DFT-HSE06 predicts that ScCuZnAl in F-43m has a volume of 15.6 Å³/atom.

DFT-PBEsol gives the potassium bismuth fluoride K₃BiF₆ in R3, rhombohedral a volume of 19.9 Å³/atom.

DFT-PBEsol predicts that intermetallic TaCu in Cmcm, orthorhombic has a volume of 14.6 Å³/atom.

DFT-PBEsol gives the silver zinc lead sulfide Ag₂ZnPbS₄ in I4̄, tetragonal (under biaxial strain of -0.5% in the (001) plane) a lowest optical phonon at the zone centre (negative if imaginary) of 33.90 cm⁻¹.